Simulation summary

formula	space group	case	method	remark	result	expt.
(110) B2 NiAl surface	Pm-3m	12.3 Å thick film	PBE	-	density of states within about 0.2 eV of the Fermi level 0.466 states/eV per atom	-
alpha-GeSe	Pnma	sheet, number of layers: 4	rev-vdW-DF2	doubtful	cleavage energy 0.45 J/m2	-
TiPdGe	P-62m	Sb_Ge (next to 6 Pd and 3 Ti), site fraction 1/9	LDA	-	density of states within about 0.4 eV of the Fermi level 0.637 states/eV per atom	-
TiOBr	-	Pt_Ti in a sheet, 25% Pt-doped	PBEsol	doubtful: the average over energy may be far from the value at the Fermi level itself, and can even change the other way	density of states within about 0.4 eV of the Fermi level 0.178 states/eV per atom	-
TaNbCN	R3m	neutral V_Ta, 28-atom cell, μ_i = μ_i(pure element)	PET-OMAD-S (machine-learned potential)	-	formation energy 2.54 eV	-
(110) zinc-blende SiGe surface	-	H-capped slab of thickness 6.0 Å	PBE0@PBE	-	computed band gap 2.92 eV	Si0.5Ge0.5 (alloy, amorphous): optical gap 1.43 eV (film, hydrogenated a-Si,Ge:H, about 50 at.% Ge, magnetron sputtered, Tauc plot)
(100) MgZnF4 surface	Cmmm	13.4 Å thick film	HSE06@PBE	-	computed band gap 6.59 eV	-
(11-20) InGaN2 surface	R-3m	9.4 Å thick film	PBE	-	work function 4.62 eV	-